DFT results

We ran DFT (r2SCAN) on Mo substituting for Rh at the coincidence interface of RhAl(110) with O-terminated α-quartz SiO2(0001) (most stable site, one solute atom per 1.25 nm², matched at 10:6 surface cells, rotated by 0°, SiO2 strained by 0.9% and -1.1%) (remark: an idealized interface, with no sites tried inside the SiO2; the partner has distorted) and found that its closest Mo-Rh separation at the solute atom is 2.54 Å, its closest Mo-O separation at the solute atom is 2.59 Å, its closest Mo-Al separation at the solute atom is 2.91 Å, its Mo solute charge from Bader analysis is 0.91 e, its Hirshfeld-partitioned magnetic moment of solute Mo is 0.53 Bohr magnetons and its V_Vor(Mo solute) is 15.8 Å³.